DFT results

We ran r2SCAN+rVV10 on C5H4CoNO3P [No. 14] and found that its lattice vibrational free energy at 50 K is 173 meV/atom, its lattice vibrational free energy at 100 K is 172 meV/atom, its lattice vibrational free energy at 200 K is 166 meV/atom, its lattice vibrational free energy at 298 K is 155 meV/atom, its lattice vibrational free energy at 600 K is 102 meV/atom and its lattice vibrational free energy at 1000 K is -11 meV/atom.

We ran r²SCAN on ZnGaAlO4 [Imma] and found that its lattice vibrational free energy at 50 K is 76 meV/atom, its lattice vibrational free energy at 100 K is 76 meV/atom, its lattice vibrational free energy at 200 K is 70 meV/atom, its lattice vibrational free energy at 298 K is 57 meV/atom, its lattice vibrational free energy at 600 K is -14 meV/atom and its lattice vibrational free energy at 1000 K is -164 meV/atom.

We ran r2SCAN+rVV10 on Ba2InBiO [P21/m] and found that its lattice vibrational free energy at 50 K is 22 meV/atom, its lattice vibrational free energy at 100 K is 15 meV/atom, its lattice vibrational free energy at 200 K is -14 meV/atom, its lattice vibrational free energy at 298 K is -54 meV/atom, its lattice vibrational free energy at 600 K is -221 meV/atom and its lattice vibrational free energy at 1000 K is -501 meV/atom.

We ran r²SCAN on AuVS2 [No. 194] and found that its lattice vibrational free energy at 50 K is 47 meV/atom, its lattice vibrational free energy at 100 K is 43 meV/atom, its lattice vibrational free energy at 200 K is 28 meV/atom, its lattice vibrational free energy at 298 K is 4 meV/atom, its lattice vibrational free energy at 600 K is -110 meV/atom and its lattice vibrational free energy at 1000 K is -318 meV/atom.